Computed values

anti-NiAs-type niobium nitride by PBE → lattice constant a 2.984 Å, lattice constant c 5.567 Å, density 8.273 g/cm³, mean distance to the nearest neighbour 2.215 Å, shortest distance between two atoms 2.215 Å [experiment: a = 2.968, c = 5.548 Å (hexagonal); NbN (δ, cubic, Fm-3m): density 8.3 g/cm³]
GeSi3O8 in P2/m, B substituting for Si (site 1 of 2), 1 in 12 by PBEsol → lattice constant a 4.262 Å, lattice constant b 2.727 Å, lattice constant c 8.564 Å, mean distance from the doped site to its 6 nearest neighbours 1.932 Å, change in volume per atom 0.609 %